Calculated properties

ScMg2Zr4 (space group Cmmm) by r2SCAN → 3d-projected local density of states at the Fermi level per eV per scandium atom 1.15, 4d-projected local density of states at the Fermi level per eV per zirconium atom 0.82